Simulation summary

formula & case & functional & remark & result \\
\hline
N_O point defect close to the interface of amorphous Al2O3 on amorphous In3GaZn2O8 & 6.9 Å into the amorphous In3GaZn2O8 from interface 1 & DFT-HSE06 & one site in one model; a metastable level; the glass itself may hold the carrier; includes a wider rearrangement of the stack; its depth differs with its charge; this method missed its lab check & +5/+4 CTL referenced to the VBM of amorphous In3GaZn2O8 1.64 eV; +4/+3 CTL referenced to the VBM of amorphous In3GaZn2O8 1.59 eV \\
O interstitial near the amorphous HfO2/amorphous In3GaZn2O8 interface & 4.3 Å into the amorphous In3GaZn2O8 from interface 2, bonded to 2 In + 2 Zn at charge +2, bonded to 3 In + 1 Zn at charge -2 & HISS & one site in one model; a metastable level in HSE06; the glass itself may hold the carrier; includes a wider rearrangement of the stack; not converged with the cell's size; the same calculation in HSE06 missed its lab check & 0/-1 CTL referenced to the VBM of amorphous In3GaZn2O8 2.29 eV \\